First-principles data

Compound, Symmetry, Case, Method, Remark, Result
monoclinic HfO2, P2_1/c, "Sc_Hf-Li_i, energetically preferred configuration in each charge state", HSE06 hybrid DFT, the supercell may bias an open shell's anisotropy; not checked against measurements, "change in formation energy at a hydrostatic volume change of -1.5% (charge +1, Fermi level at the valence band top) 28 meV; change in formation energy at a hydrostatic volume change of +1.5% (charge +1, Fermi level at the valence band top) -48 meV; change in formation energy at -2% biaxial strain in the (001) plane (charge +1, Fermi level at the valence band top) 35 meV; change in formation energy at +2% biaxial strain in the (001) plane (charge +1, Fermi level at the valence band top) -75 meV; change in formation energy at -1% strain under uniaxial stress along [100] (charge +1, Fermi level at the valence band top) 9 meV; change in formation energy at +1% strain under uniaxial stress along [100] (charge +1, Fermi level at the valence band top) -13 meV"
β-Ga2O3, C2/m, "C_O-Zn_Ga, energetically preferred configuration in each charge state", HSE06 hybrid DFT, the supercell may bias an open shell's anisotropy; not checked against measurements, change in formation energy at a hydrostatic volume change of -1.5% (charge 0) 135 meV; change in formation energy at a hydrostatic volume change of +1.5% (charge 0) -138 meV; change in formation energy at -2% biaxial strain in the (001) plane (charge 0) 414 meV; change in formation energy at +2% biaxial strain in the (001) plane (charge 0) -465 meV; change in formation energy at -1% strain under uniaxial stress along [100] (charge 0) 115 meV; change in formation energy at +1% strain under uniaxial stress along [100] (charge 0) -114 meV
ordered Hf0.5Zr0.5O2, Pc, "Y_Hf-v_O, ordered phase of the alloy, minimum-energy defect configuration at each q", HSE06 hybrid DFT, the supercell may bias an open shell's anisotropy; not checked against measurements, change in formation energy at a hydrostatic volume change of -1.5% (charge 0) 88 meV; change in formation energy at a hydrostatic volume change of +1.5% (charge 0) -90 meV; change in formation energy at -2% biaxial strain in the (001) plane (charge 0) 93 meV; change in formation energy at +2% biaxial strain in the (001) plane (charge 0) -124 meV; change in formation energy at -1% strain under uniaxial stress along [100] (charge 0) 14 meV; change in formation energy at +1% strain under uniaxial stress along [100] (charge 0) -17 meV
diamond cubic Si, Fd-3m, "Pt_Si-Se_Si, energetically preferred configuration in each charge state", HSE06 hybrid DFT, -, "change in formation energy at a hydrostatic volume change of -1.5% (charge +1, Fermi level at the valence band top) 22 meV; change in formation energy at a hydrostatic volume change of +1.5% (charge +1, Fermi level at the valence band top) -23 meV; change in formation energy at -2% biaxial strain in the (001) plane in the most favourable orientation (charge +1, Fermi level at the valence band top) -6 meV; change in formation energy at +2% biaxial strain in the (001) plane in the most favourable orientation (charge +1, Fermi level at the valence band top) -7 meV; change in formation energy at -1% strain under uniaxial stress along [110] in the most favourable orientation (charge +1, Fermi level at the valence band top) -17 meV; change in formation energy at +1% strain under uniaxial stress along [110] in the most favourable orientation (charge +1, Fermi level at the valence band top) -23 meV"
zinc-blende ZnS, -, "Na_Zn-v_Zn, energetically preferred configuration in each charge state", HSE06 hybrid DFT, not checked against measurements, "change in formation energy at a hydrostatic volume change of -1.5% (charge -1, Fermi level at the valence band top) 22 meV; change in formation energy at a hydrostatic volume change of +1.5% (charge -1, Fermi level at the valence band top) -43 meV; change in formation energy at -2% biaxial strain in the (001) plane in the most favourable orientation (charge -1, Fermi level at the valence band top) -258 meV; change in formation energy at +2% biaxial strain in the (001) plane in the most favourable orientation (charge -1, Fermi level at the valence band top) -251 meV; change in formation energy at -1% strain under uniaxial stress along [110] in the most favourable orientation (charge -1, Fermi level at the valence band top) -134 meV; change in formation energy at +1% strain under uniaxial stress along [110] in the most favourable orientation (charge -1, Fermi level at the valence band top) -68 meV"
cubic diamond (C), -, "Be_C-Si_C, energetically preferred configuration in each charge state", HSE06 hybrid DFT, the pair may not be bound, "change in formation energy at a hydrostatic volume change of -1.5% (charge -2, Fermi level at the valence band top) 555 meV; change in formation energy at a hydrostatic volume change of +1.5% (charge -2, Fermi level at the valence band top) -548 meV; change in formation energy at -2% biaxial strain in the (001) plane in the most favourable orientation (charge -2, Fermi level at the valence band top) 1008 meV; change in formation energy at +2% biaxial strain in the (001) plane in the most favourable orientation (charge -2, Fermi level at the valence band top) -1795 meV; change in formation energy at -1% strain under uniaxial stress along [110] in the most favourable orientation (charge -2, Fermi level at the valence band top) 206 meV; change in formation energy at +1% strain under uniaxial stress along [110] in the most favourable orientation (charge -2, Fermi level at the valence band top) -455 meV"
4H-SiC, -, "Cl_C-Ti_Si, energetically preferred configuration in each charge state", HSE06 hybrid DFT, the spin is unsure; not checked against measurements, "change in formation energy at a hydrostatic volume change of -1.5% (charge +1, Fermi level at the valence band top) 362 meV; change in formation energy at a hydrostatic volume change of +1.5% (charge +1, Fermi level at the valence band top) -357 meV; change in formation energy at -2% biaxial strain in the (001) plane (charge +1, Fermi level at the valence band top) 1200 meV; change in formation energy at +2% biaxial strain in the (001) plane (charge +1, Fermi level at the valence band top) -1051 meV; change in formation energy at -1% strain under uniaxial stress along [100] in the most favourable orientation (charge +1, Fermi level at the valence band top) 262 meV; change in formation energy at +1% strain under uniaxial stress along [100] in the most favourable orientation (charge +1, Fermi level at the valence band top) -210 meV"
Ge-I, -, "S_Ge-Sb_Ge, energetically preferred configuration in each charge state", HSE06 hybrid DFT, -, "change in formation energy at a hydrostatic volume change of -1.5% (charge +1, Fermi level at the valence band top) 78 meV; change in formation energy at a hydrostatic volume change of +1.5% (charge +1, Fermi level at the valence band top) -79 meV; change in formation energy at -2% biaxial strain in the (001) plane in the most favourable orientation (charge +1, Fermi level at the valence band top) 208 meV; change in formation energy at +2% biaxial strain in the (001) plane in the most favourable orientation (charge +1, Fermi level at the valence band top) 16 meV; change in formation energy at -1% strain under uniaxial stress along [110] in the most favourable orientation (charge +1, Fermi level at the valence band top) 58 meV; change in formation energy at +1% strain under uniaxial stress along [110] in the most favourable orientation (charge +1, Fermi level at the valence band top) -34 meV"
wurtzite AlN, P63mc, "Ge on Al's site next to Ge on Al's site, in its lowest form at each charge", HSE06 hybrid DFT, the pair may not be bound; not checked against measurements, "change in formation energy at a hydrostatic volume change of -1.5% (charge +2, Fermi level at the valence band top) 36 meV; change in formation energy at a hydrostatic volume change of +1.5% (charge +2, Fermi level at the valence band top) -33 meV; change in formation energy at -2% biaxial strain in the (001) plane (charge +2, Fermi level at the valence band top) -316 meV; change in formation energy at +2% biaxial strain in the (001) plane (charge +2, Fermi level at the valence band top) 347 meV; change in formation energy at -1% strain under uniaxial stress along [100] in the most favourable orientation (charge +2, Fermi level at the valence band top) -67 meV; change in formation energy at +1% strain under uniaxial stress along [100] in the most favourable orientation (charge +2, Fermi level at the valence band top) 64 meV"
ZnTe, F-43m, "Al on Zn's site next to Al on Zn's site, in its lowest form at each charge", HSE06 hybrid DFT, the pair may not be bound; not checked against measurements, "change in formation energy at a hydrostatic volume change of -1.5% (charge +2, Fermi level at the valence band top) 64 meV; change in formation energy at a hydrostatic volume change of +1.5% (charge +2, Fermi level at the valence band top) -62 meV; change in formation energy at -2% biaxial strain in the (001) plane in the most favourable orientation (charge +2, Fermi level at the valence band top) 194 meV; change in formation energy at +2% biaxial strain in the (001) plane in the most favourable orientation (charge +2, Fermi level at the valence band top) 116 meV; change in formation energy at -1% strain under uniaxial stress along [110] in the most favourable orientation (charge +2, Fermi level at the valence band top) 114 meV; change in formation energy at +1% strain under uniaxial stress along [110] in the most favourable orientation (charge +2, Fermi level at the valence band top) 30 meV"
monoclinic ZrO2, P21/c, "Cl on O's site next to Ta on Zr's site, in its lowest form at each charge", HSE06 hybrid DFT, the supercell may bias an open shell's anisotropy; not checked against measurements, change in formation energy at a hydrostatic volume change of -1.5% (charge 0) 54 meV; change in formation energy at a hydrostatic volume change of +1.5% (charge 0) -82 meV; change in formation energy at -2% biaxial strain in the (001) plane (charge 0) 438 meV; change in formation energy at +2% biaxial strain in the (001) plane (charge 0) -401 meV; change in formation energy at -1% strain under uniaxial stress along [100] (charge 0) 19 meV; change in formation energy at +1% strain under uniaxial stress along [100] (charge 0) -26 meV
Cu2O, Pn-3m, "Zn on Cu's site next to interstitial H, in its lowest form at each charge", HSE06 hybrid DFT, not checked against measurements, change in formation energy at a hydrostatic volume change of -1.5% (charge 0) 54 meV; change in formation energy at a hydrostatic volume change of +1.5% (charge 0) -57 meV; change in formation energy at -2% biaxial strain in the (001) plane in the most favourable orientation (charge 0) -59 meV; change in formation energy at +2% biaxial strain in the (001) plane in the most favourable orientation (charge 0) -64 meV; change in formation energy at -1% strain under uniaxial stress along [110] in the most favourable orientation (charge 0) -13 meV; change in formation energy at +1% strain under uniaxial stress along [110] in the most favourable orientation (charge 0) -12 meV
bixbyite Y2O3, -, "N_O-Si_Y, energetically preferred configuration in each charge state", HSE06 hybrid DFT, not checked against measurements, "change in formation energy at a hydrostatic volume change of -1.5% (charge -2, Fermi level at the valence band top) 35 meV; change in formation energy at a hydrostatic volume change of +1.5% (charge -2, Fermi level at the valence band top) -43 meV; change in formation energy at -2% biaxial strain in the (001) plane in the most favourable orientation (charge -2, Fermi level at the valence band top) -65 meV; change in formation energy at +2% biaxial strain in the (001) plane in the most favourable orientation (charge -2, Fermi level at the valence band top) -200 meV; change in formation energy at -1% strain under uniaxial stress along [110] in the most favourable orientation (charge -2, Fermi level at the valence band top) -73 meV; change in formation energy at +1% strain under uniaxial stress along [110] in the most favourable orientation (charge -2, Fermi level at the valence band top) -99 meV"
alpha-Al2O3, -, "point defect Ag_i, energetically preferred configuration in each charge state", HSE06 hybrid DFT, the supercell may bias an open shell's anisotropy; not checked against measurements, "change in formation energy at a hydrostatic volume change of -1.5% (charge +2, Fermi level at the valence band top) 469 meV; change in formation energy at a hydrostatic volume change of +1.5% (charge +2, Fermi level at the valence band top) -454 meV; change in formation energy at -2% biaxial strain in the (001) plane (charge +2, Fermi level at the valence band top) 814 meV; change in formation energy at +2% biaxial strain in the (001) plane (charge +2, Fermi level at the valence band top) -343 meV; change in formation energy at -1% strain under uniaxial stress along [100] in the most favourable orientation (charge +2, Fermi level at the valence band top) 127 meV; change in formation energy at +1% strain under uniaxial stress along [100] in the most favourable orientation (charge +2, Fermi level at the valence band top) -89 meV"
sphalerite-type CdTe, -, "F_Te-v_Cd, energetically preferred configuration in each charge state", HSE06 hybrid DFT, not checked against measurements, "change in formation energy at a hydrostatic volume change of -1.5% (charge +1, Fermi level at the valence band top) -19 meV; change in formation energy at a hydrostatic volume change of +1.5% (charge +1, Fermi level at the valence band top) -8 meV; change in formation energy at -2% biaxial strain in the (001) plane in the most favourable orientation (charge +1, Fermi level at the valence band top) -138 meV; change in formation energy at +2% biaxial strain in the (001) plane in the most favourable orientation (charge +1, Fermi level at the valence band top) -8 meV; change in formation energy at -1% strain under uniaxial stress along [110] in the most favourable orientation (charge +1, Fermi level at the valence band top) -41 meV; change in formation energy at +1% strain under uniaxial stress along [110] in the most favourable orientation (charge +1, Fermi level at the valence band top) -4 meV"
wurtzite ZnO, P6_3mc, "Ag_Zn-N_O, energetically preferred configuration in each charge state", HSE06 hybrid DFT, not checked against measurements, change in formation energy at a hydrostatic volume change of -1.5% (charge 0) 105 meV; change in formation energy at a hydrostatic volume change of +1.5% (charge 0) -105 meV; change in formation energy at -2% biaxial strain in the (001) plane (charge 0) 166 meV; change in formation energy at +2% biaxial strain in the (001) plane (charge 0) -206 meV; change in formation energy at -1% strain under uniaxial stress along [100] in the most favourable orientation (charge 0) 8 meV; change in formation energy at +1% strain under uniaxial stress along [100] in the most favourable orientation (charge 0) -44 meV
cubic GaAs, -, "Mg_Ga-Li_i, energetically preferred configuration in each charge state", HSE06 hybrid DFT, -, change in formation energy at a hydrostatic volume change of -1.5% (charge 0) 98 meV; change in formation energy at a hydrostatic volume change of +1.5% (charge 0) -96 meV; change in formation energy at -2% biaxial strain in the (001) plane in the most favourable orientation (charge 0) 130 meV; change in formation energy at +2% biaxial strain in the (001) plane in the most favourable orientation (charge 0) -157 meV; change in formation energy at -1% strain under uniaxial stress along [110] in the most favourable orientation (charge 0) 26 meV; change in formation energy at +1% strain under uniaxial stress along [110] in the most favourable orientation (charge 0) -39 meV
hexagonal La2O3, -, "Y_La-Zr_La, energetically preferred configuration in each charge state", HSE06 hybrid DFT, not checked against measurements, "change in formation energy at a hydrostatic volume change of -1.5% (charge +1, Fermi level at the valence band top) -103 meV; change in formation energy at a hydrostatic volume change of +1.5% (charge +1, Fermi level at the valence band top) 80 meV; change in formation energy at -2% biaxial strain in the (001) plane (charge +1, Fermi level at the valence band top) -416 meV; change in formation energy at +2% biaxial strain in the (001) plane (charge +1, Fermi level at the valence band top) 363 meV; change in formation energy at -1% strain under uniaxial stress along [100] in the most favourable orientation (charge +1, Fermi level at the valence band top) -12 meV; change in formation energy at +1% strain under uniaxial stress along [100] in the most favourable orientation (charge +1, Fermi level at the valence band top) 32 meV"
hexagonal GeO2, -, "Hf_Ge-P_Ge, energetically preferred configuration in each charge state", HSE06 hybrid DFT, not checked against measurements, "change in formation energy at a hydrostatic volume change of -1.5% (charge +1, Fermi level at the valence band top) 32 meV; change in formation energy at a hydrostatic volume change of +1.5% (charge +1, Fermi level at the valence band top) -33 meV; change in formation energy at -2% biaxial strain in the (001) plane (charge +1, Fermi level at the valence band top) 80 meV; change in formation energy at +2% biaxial strain in the (001) plane (charge +1, Fermi level at the valence band top) -61 meV; change in formation energy at -1% strain under uniaxial stress along [100] in the most favourable orientation (charge +1, Fermi level at the valence band top) -36 meV; change in formation energy at +1% strain under uniaxial stress along [100] in the most favourable orientation (charge +1, Fermi level at the valence band top) -41 meV"
c-BAs, -, "Be_B-C_As, energetically preferred configuration in each charge state", HSE06 hybrid DFT, not checked against measurements, change in formation energy at a hydrostatic volume change of -1.5% (charge 0) -138 meV; change in formation energy at a hydrostatic volume change of +1.5% (charge 0) 126 meV; change in formation energy at -2% biaxial strain in the (001) plane in the most favourable orientation (charge 0) -370 meV; change in formation energy at -1% strain under uniaxial stress along [110] in the most favourable orientation (charge 0) -105 meV; change in formation energy at +1% strain under uniaxial stress along [110] in the most favourable orientation (charge 0) 46 meV
B1 TaC, -, point defect W_Ta, DFT (PBEsol), not checked against measurements, change in formation energy at a hydrostatic volume change of -1.5% -49 meV; change in formation energy at a hydrostatic volume change of +1.5% 48 meV; change in formation energy at -2% biaxial strain in the (001) plane -114 meV; change in formation energy at +2% biaxial strain in the (001) plane 103 meV; change in formation energy at -1% strain under uniaxial stress along [100] -22 meV; change in formation energy at +1% strain under uniaxial stress along [100] 24 meV
α-BeO, -, "Li_Be-H_i, energetically preferred configuration in each charge state", HSE06 hybrid DFT, not checked against measurements, change in formation energy at a hydrostatic volume change of -1.5% (charge 0) 148 meV; change in formation energy at a hydrostatic volume change of +1.5% (charge 0) -149 meV; change in formation energy at -2% biaxial strain in the (001) plane (charge 0) 366 meV; change in formation energy at +2% biaxial strain in the (001) plane (charge 0) -362 meV; change in formation energy at -1% strain under uniaxial stress along [100] in the most favourable orientation (charge 0) 65 meV; change in formation energy at +1% strain under uniaxial stress along [100] in the most favourable orientation (charge 0) -74 meV
bcc Nb, -, point defect Y_Nb, DFT (PBEsol), this method makes the host too soft in shear; a doubtful electronic state; this method missed its lab check, change in formation energy at a hydrostatic volume change of -1.5% 142 meV; change in formation energy at a hydrostatic volume change of +1.5% -146 meV; change in formation energy at -2% biaxial strain in the (110) plane 94 meV; change in formation energy at +2% biaxial strain in the (110) plane -89 meV; change in formation energy at -1% strain under uniaxial stress along [100] 28 meV; change in formation energy at +1% strain under uniaxial stress along [100] -30 meV
α-GaN, -, "Ca_Ga-Zn_Ga, energetically preferred configuration in each charge state", HSE06 hybrid DFT, the pair may not be bound; not checked against measurements, "change in formation energy at a hydrostatic volume change of -1.5% (charge -2, Fermi level at the valence band top) 258 meV; change in formation energy at a hydrostatic volume change of +1.5% (charge -2, Fermi level at the valence band top) -256 meV; change in formation energy at -2% biaxial strain in the (001) plane (charge -2, Fermi level at the valence band top) 451 meV; change in formation energy at +2% biaxial strain in the (001) plane (charge -2, Fermi level at the valence band top) -793 meV; change in formation energy at -1% strain under uniaxial stress along [100] in the most favourable orientation (charge -2, Fermi level at the valence band top) 0 meV; change in formation energy at +1% strain under uniaxial stress along [100] in the most favourable orientation (charge -2, Fermi level at the valence band top) -162 meV"
zinc-blende GaP, -, "point defect As_Ga, energetically preferred configuration in each charge state", HSE06 hybrid DFT, the same atoms are lower as another defect; not checked against measurements, "change in formation energy at a hydrostatic volume change of -1.5% (charge +2, Fermi level at the valence band top) 34 meV; change in formation energy at a hydrostatic volume change of +1.5% (charge +2, Fermi level at the valence band top) -33 meV; change in formation energy at -2% biaxial strain in the (001) plane (charge +2, Fermi level at the valence band top) 209 meV; change in formation energy at +2% biaxial strain in the (001) plane (charge +2, Fermi level at the valence band top) 219 meV; change in formation energy at -1% strain under uniaxial stress along [110] (charge +2, Fermi level at the valence band top) 132 meV; change in formation energy at +1% strain under uniaxial stress along [110] (charge +2, Fermi level at the valence band top) 54 meV"
β-Si3N4, P6_3/m, "C_Si-Mg_Si, energetically preferred configuration in each charge state", HSE06 hybrid DFT, not checked against measurements, "change in formation energy at a hydrostatic volume change of -1.5% (charge -2, Fermi level at the valence band top) 118 meV; change in formation energy at a hydrostatic volume change of +1.5% (charge -2, Fermi level at the valence band top) -135 meV; change in formation energy at -2% biaxial strain in the (001) plane (charge -2, Fermi level at the valence band top) 254 meV; change in formation energy at +2% biaxial strain in the (001) plane (charge -2, Fermi level at the valence band top) -465 meV; change in formation energy at -1% strain under uniaxial stress along [100] in the most favourable orientation (charge -2, Fermi level at the valence band top) -75 meV; change in formation energy at +1% strain under uniaxial stress along [100] in the most favourable orientation (charge -2, Fermi level at the valence band top) -164 meV"
zinc-blende AlAs, F-43m, "point defect Ni_Al, energetically preferred configuration in each charge state", HSE06 hybrid DFT, not checked against measurements, change in formation energy at a hydrostatic volume change of -1.5% (charge 0) -36 meV; change in formation energy at a hydrostatic volume change of +1.5% (charge 0) 34 meV; change in formation energy at -2% biaxial strain in the (001) plane in the most favourable orientation (charge 0) -67 meV; change in formation energy at +2% biaxial strain in the (001) plane in the most favourable orientation (charge 0) 38 meV; change in formation energy at -1% strain under uniaxial stress along [110] in the most favourable orientation (charge 0) -15 meV; change in formation energy at +1% strain under uniaxial stress along [110] in the most favourable orientation (charge 0) 9 meV
zinc-blende ZnSe, F-43m, "vacancy of Zn next to a vacancy of Zn, in its lowest form at each charge", HSE06 hybrid DFT, not checked against measurements, "change in formation energy at a hydrostatic volume change of -1.5% (charge -2, Fermi level at the valence band top) -93 meV; change in formation energy at a hydrostatic volume change of +1.5% (charge -2, Fermi level at the valence band top) 61 meV; change in formation energy at -2% biaxial strain in the (001) plane in the most favourable orientation (charge -2, Fermi level at the valence band top) -376 meV; change in formation energy at +2% biaxial strain in the (001) plane in the most favourable orientation (charge -2, Fermi level at the valence band top) -208 meV; change in formation energy at -1% strain under uniaxial stress along [110] in the most favourable orientation (charge -2, Fermi level at the valence band top) -178 meV; change in formation energy at +1% strain under uniaxial stress along [110] in the most favourable orientation (charge -2, Fermi level at the valence band top) -56 meV"
CaF2, Fm-3m, "Y on Ca's site next to interstitial F, in its lowest form at each charge", HSE06 hybrid DFT, not checked against measurements, change in formation energy at a hydrostatic volume change of -1.5% (charge 0) 30 meV; change in formation energy at a hydrostatic volume change of +1.5% (charge 0) -27 meV; change in formation energy at -2% biaxial strain in the (001) plane in the most favourable orientation (charge 0) 48 meV; change in formation energy at +2% biaxial strain in the (001) plane in the most favourable orientation (charge 0) -68 meV; change in formation energy at -1% strain under uniaxial stress along [110] in the most favourable orientation (charge 0) 8 meV; change in formation energy at +1% strain under uniaxial stress along [110] in the most favourable orientation (charge 0) -6 meV
rutile SnO2, -, "In_Sn-Nb_Sn, energetically preferred configuration in each charge state", HSE06 hybrid DFT, the supercell may bias an open shell's anisotropy; not checked against measurements, "change in formation energy at a hydrostatic volume change of -1.5% (charge +1, Fermi level at the valence band top) 57 meV; change in formation energy at a hydrostatic volume change of +1.5% (charge +1, Fermi level at the valence band top) -57 meV; change in formation energy at -2% biaxial strain in the (001) plane (charge +1, Fermi level at the valence band top) 99 meV; change in formation energy at +2% biaxial strain in the (001) plane (charge +1, Fermi level at the valence band top) -109 meV; change in formation energy at -1% strain under uniaxial stress along [100] (charge +1, Fermi level at the valence band top) 6 meV; change in formation energy at +1% strain under uniaxial stress along [100] (charge +1, Fermi level at the valence band top) -14 meV"
GaSb-I, -, "point defect Zn_Ga, energetically preferred configuration in each charge state", HSE06 hybrid DFT, not checked against measurements, "change in formation energy at a hydrostatic volume change of -1.5% (charge -1, Fermi level at the valence band top) -11 meV; change in formation energy at a hydrostatic volume change of +1.5% (charge -1, Fermi level at the valence band top) 9 meV; change in formation energy at -2% biaxial strain in the (001) plane (charge -1, Fermi level at the valence band top) -102 meV; change in formation energy at +2% biaxial strain in the (001) plane (charge -1, Fermi level at the valence band top) -130 meV; change in formation energy at -1% strain under uniaxial stress along [110] (charge -1, Fermi level at the valence band top) -65 meV; change in formation energy at +1% strain under uniaxial stress along [110] (charge -1, Fermi level at the valence band top) -30 meV"
MgO, Fm-3m, "Al on Mg's site next to B on Mg's site, in its lowest form at each charge", HSE06 hybrid DFT, not checked against measurements, "change in formation energy at a hydrostatic volume change of -1.5% (charge +2, Fermi level at the valence band top) -5 meV; change in formation energy at a hydrostatic volume change of +1.5% (charge +2, Fermi level at the valence band top) -1 meV; change in formation energy at -2% biaxial strain in the (001) plane in the most favourable orientation (charge +2, Fermi level at the valence band top) 21 meV; change in formation energy at +2% biaxial strain in the (001) plane in the most favourable orientation (charge +2, Fermi level at the valence band top) 2 meV; change in formation energy at -1% strain under uniaxial stress along [110] in the most favourable orientation (charge +2, Fermi level at the valence band top) 20 meV; change in formation energy at +1% strain under uniaxial stress along [110] in the most favourable orientation (charge +2, Fermi level at the valence band top) 60 meV"